According to LAK ΔSCF on r²SCAN geometries, an O atom (neighbours Zn at 1.94 Å (which has 4 O), Ga at 1.98 Å (6 O), Zn at 2.07 Å (5 O), Ga at 2.11 Å (5 O); 2.52 Å from the defect) at interstitial H (charge -1; as H on metal; nearest metals Ga at 1.6 Å, Zn at 2.1 Å, Ga at 2.9 Å, Zn at 3.0 Å and Zn at 3.3 Å) in amorphous Ga-Zn-O with Ga:Zn = 1:1 (remark: not checked against measurements; a learned potential made the glass; usually not the lowest form at this charge; without the cell's charged background, about 0.2 eV higher per unit of positive charge) has an EB(O 1s) − ⟨EB(O 1s, defect-free film)⟩ of -0.85 eV.

At the HSE06 level, N substituting for O near the a-HfO2/a-InGaZn4O7 interface (1.7 Å deep in the a-HfO2 layer measured from interface 2, bonded to 3 Hf) (remark: one site in one model; its depth differs with its charge; this method missed its lab check) shows a Fermi-contact term A_iso for N-14, atom of highest spin density, q = +2 of 27.8 MHz.

According to r²SCAN+rVV10, the reaction Nb-O + HF → Nb-F + H-O of one molecule with one Nb-O bond in Nb2O5 with an amorphous structure (attack at the Nb of one NbO6 unit, 1.9 Å bond taken as typical, leaving O shared by 3 Nb at 106° and 131° to this bond) (remark: this method missed its lab check on reaction energies; a learned potential made the glass; the search is unsure in glasses with a metal; the attacked bond doesn't fully break) has a ΔG of reaction at 25 °C, 1 bar per gas of 0.45 eV, a ΔG of reaction at 400 °C, 1 bar per gas of 1.03 eV and a ΔG of reaction at 900 °C, 1 bar per gas of 1.78 eV.

At the r²SCAN+rVV10//rev-vdW-DF2 level, H atom transfer from adsorbed C2H6 to the Si-terminated Mo5Si3(110) surface, leaving C2H5* (remark: the same calculation in rev-vdW-DF2 missed its lab check; the barrier may be too low, as DFT didn't follow the whole path) shows a reaction barrier measured from the adsorbed reactant of 1.04 eV and a transition-state energy relative to the gas-phase reactant of 0.78 eV.

According to LAK on r²SCAN geometries, InAs:Zr (F-43m, N_Zr = 5.6×10²⁰ cm⁻³, 3.12% of In sites) (periodic array of neutral dopants, at the undoped r2SCAN+rVV10 lattice, site symmetry 222, no spin-orbit coupling) (remark: not checked against measurements; another form is close in energy, and other methods may prefer it; dopant states pin the Fermi level, so the carrier count is an estimate) has a mean energy of the second-lowest majority-spin Zr d level in the conduction band relative to the VBM of 1.65 eV, a lower edge of the second-lowest majority-spin Zr d resonance in the conduction band relative to the valence band maximum of 1.61 eV, an upper edge of the second-lowest majority-spin zirconium d level in the conduction band above the valence-band maximum of 1.73 eV, a fractional occupancy of the second-lowest Zr d-derived level in the conduction band, majority spin of 0.0 % and a Zr character of the second-lowest majority-spin Zr d resonance in the conduction band of 62 %.

According to DD-PBE0 on HSE06 geometries, a defect pair of a substitutional strontium impurity at the hafnium site and a substitutional fluorine impurity at the oxygen site in polar orthorhombic HfO2 in Pca2_1, orthorhombic (charge 0, spin 1/2, on the O site with 3 Hf at a mean 2.10 Å, about C1 symmetry, nucleus: Sr with 7 O at 2.31 to 3.04 Å and 1 F at 2.44 Å, part of the defect, 2.33 Å from the atom with the most spin) (remark: this charge is never the stable one; the electron may be partly the host's own) has a ⁸⁷Sr quadrupolar coupling constant CQ of -72.0 MHz and a ∫(ρ↑ − ρ↓) dV over the atom's Voronoi cell of 0.022 electrons.

At the r²SCAN-D4//ωB97X-D3(BJ) level, the gas-phase reaction MoCp2 + Si(OH)(NH2)3 → MoH(OSi(NH2)3)Cp2 (second reactant: a molecular model of a silanol on nitride; surface modeled: silicon nitride) (remark: not checked against measurements) shows a reaction enthalpy ΔHr (298 K) of -109.1 kJ mol⁻¹.

According to a mean-field microkinetic model on RPBE//rev-vdW-DF2 (worse than guessing on published processes), AB-type thermal ALD of IrSi (A = Ir(CH2CHCH2)3, B = SiH3CH3) on Si-terminated IrSi(011) (cell axes b < a < c) (doses: 10 Pa for 2 s then 100 Pa for 10 s, with 5 s purges) (remark: this model missed its lab check; growth from the precursor alone may be false; the model has no sink for the precursor's carbon, so any that stays limits growth; no growth of IrSi, with solid C favoured; that may be false, as this functional puts deposition too far uphill) has a net number of Ir atoms deposited per unit area per cycle at 200 °C of 0.00 atoms/nm², a net number of Si atoms deposited per unit area per cycle at 200 °C of 0.00 atoms/nm², a net number of Ir atoms deposited per unit area per cycle at 300 °C of 0.00 atoms/nm² and a net number of Si atoms deposited per unit area per cycle at 300 °C of 0.00 atoms/nm².

At the r²SCAN+rVV10 level, wurtzite AlN with Y on 8.33% of the cation sites, with the dopants filling adjacent basal planes in turn (stress-free, Al44Y4N48 cell, uniform polarization reversal through the layered hexagonal structure) (remark: not checked against measurements) shows a switching barrier Eb of 225.3 meV per formula unit and an energy difference between the reversed and initial states at fixed dopant positions of 0.0 meV per formula unit.

At the r²SCAN+rVV10 level, a shorted capacitor of wurtzite Al0.75Y0.25N (0001) between N-ended HfN(111) electrodes (8 cation planes thick, ordered alloy with zigzag chains of the rarer cation, rock-salt HfN strained to fit the film, abrupt single-domain model, planes counted from the interface that the polarization points away from) (remark: not checked against measurements; an electrode reconstructed) shows a layer-averaged cation Bader charge (cation layer 1) of 2.30 e, a layer-averaged cation Bader charge (cation layer 2) of 2.28 e, a layer-averaged cation Bader charge (cation layer 3) of 2.28 e, a layer-averaged cation Bader charge (cation layer 4) of 2.28 e, a layer-averaged cation Bader charge (cation layer 5) of 2.28 e and a layer-averaged cation Bader charge (cation layer 6) of 2.28 e.

At the HSE06 level, interstitial H near the interface of SiO2 on Si(001) (2.7 Å into the amorphous SiO2 from interface 1, bonded to 1 O at charge +1, bonded to 1 Si at charge -1) (remark: one site in one model) shows a net spin moment, q = -1 of 0.00 μB, a shortest bond length of the H atom, to Si, charge state -1 of 1.509 Å and an IAO charge on the hydrogen atom (q = -1) of -0.27 e.

At the HSE06 on r²SCAN geometries level, a Ga atom (with a share of the trapped electrons; neighbours O at 1.85, 1.92 and 1.97 Å; nearest metal Zn at 2.44 Å; 1.44 Å from the defect) at an O vacancy with one H 2.4 Å away (charge -1; as H on metal; the missing O was bonded to 3 Ga; the metals nearest to the vacant site are Ga at 1.4 Å, Zn at 2.0 Å, Ga at 2.3 Å, Zn at 3.0 Å and Ga at 3.2 Å) in non-crystalline In–Ga–Zn oxide with [In]:[Ga]:[Zn] = 1:2:1 (remark: such values missed their lab check; a learned potential made the glass; metals trap two of the electrons, and in HSE06 such forms are almost never as stable as charge +1) shows a ⁷¹Ga quadrupolar coupling constant C_Q of -31.1 MHz and a ηQ of 0.32.

At the ωB97M-V/SMD//B3LYP-D4 with no outer waters level, the aqueous half-reaction [TiCl(OH)4]⁻ + H2O + H⁺ + e⁻ → [TiCl(OH)3(H2O)2]⁻ (remark: this method missed its lab check; the method's mean absolute error on like measurements is 0.49 V) shows a standard reduction potential on the SHE scale of -0.56 V.

According to r²SCAN+rVV10, the band of the bend of OH bonded to Si (mixed with the Si-O stretch of OH bonded to Si; motion of the slab's own bonds; the 3rd highest in wavenumber of 3 such; 2 modes per cell) at the reacting site before the step O-H* + SiH3(NiPr2) → O-SiH3* + HNiPr2 on a-SiO2 terminated by OH at an areal density of 4.1 nm⁻² (lateral cell size 1.5 nm²) (remark: not checked against measurements; one small patch, and a learned potential made the glass) has an integrated IR absorption intensity per cell, polarised along the surface normal of 81 km/mol.

At the LAK on r²SCAN geometries level, CdTe (F-43m) with Cu on 3.12% of the Cd sites (4.5×10²⁰ cm⁻³) (periodic array of neutral dopants, at the undoped r2SCAN+rVV10 lattice, no spin-orbit coupling) (remark: the same calculation in HSE06 missed its lab check) shows a calculated change in the gap between the host-like VBM and CBM on doping of -0.115 eV.

According to harmonic transition-state theory on optB88-vdW//rev-vdW-DF2, the reaction Ir(C2H4)2(Cp)* → Ir(cyclo[CCHCHCHCH])(C2H4)2* + H* on Ir(111) precovered with 5.0 O per nm² (simulation cell of 1.61 nm² in the surface plane) (remark: the same calculation in rev-vdW-DF2 missed its lab check on clean surfaces' barriers; the barrier may be too low, as DFT didn't follow the whole path; any barrier to entering the layer is left out; no saddle, as the path falls straight to the products; may be too fast, as any rise to the separated fragments isn't counted) has a log10 of the probability of reaction per impinging gas molecule at 300 °C, provided the layer does not block it of 0.0.